Calculations on Ti4NiPd (space group P4/mmm) with DFT-PBEsol yield a lowest zone-center optical phonon frequency (negative if imaginary) of 111.2 cm-1.
With PET-OMat-S (machine-learned potential), we obtain for ordered Mg0.75Hg0.25S (space group No. 65) (remark: without LO-TO splitting) a highest phonon wavenumber at q = 0 (without LO–TO splitting) of 302 cm-1.